With r²SCAN+rVV10, we obtain for a vacuum-separated ZrO2 (001) slab containing 3 cation planes and constructed from the non-centrosymmetric orthorhombic structure (space group Pca2_1) (polarization along c, per 27 Å² cell: 2 H2O on each side, 1 H⁺ removed from the positive side and added to the negative side) (remark: not checked against measurements) a cation layer 1–2 spacing change vs. bulk (layer 1 at the positive polar face) of 0.1 % and a cation layer 2–3 spacing change vs. bulk (layer 1 at the positive polar face) of -0.8 %.

Calculations on a vacuum-separated HfO2 (111) slab containing 4 cation planes and constructed from the non-centrosymmetric orthorhombic structure (space group Pca2_1) (polar axis [001], adsorbed species: OH⁻ (positive face) and H⁺ (negative face), 1 each per 45 Å²) with r²SCAN+rVV10 (remark: not checked against measurements) yield a cation layer 1–2 spacing change vs. bulk (layer 1 at the positive polar face) of 0.3 %, a cation layer 2–3 spacing change vs. bulk (layer 1 at the positive polar face) of 0.0 % and a cation layer 3–4 spacing change vs. bulk (layer 1 at the positive polar face) of -0.5 %.